{"compound": "monoclinic Pb2As3O6Br", "space_group": "P21/m", "system": "tin at the arsenic position (site 1 of 3), 1 in 12", "method": "r2SCAN+rVV10", "total spin magnetic moment of the cell [Bohr magnetons]": 1}
{"compound": "In4Al3Sb7", "space_group": "Cm", "system": "neutral Al vacancy (site 3 of 3), 42-atom cell, from the pure elements", "method": "r2SCAN+rVV10", "remark": "doubtful: it includes the strain energy of another functional's geometry", "ΔEf [eV]": 2.69}
{"compound": "trigonal Cd2HgSe2Te", "space_group": "P3m1", "system": "antimony at the tellurium position, 1 in 4", "method": "PET-OMat-S (machine-learned potential)", "substitution energy [eV]": 0.96}
{"compound": "monoclinic Zn2Sn2PSb3", "space_group": "C2", "system": "indium at the zinc position, 1 in 8", "method": "HSE", "remark": "doubtful: it includes the strain energy of another functional's geometry", "substitution energy [eV]": 0.72}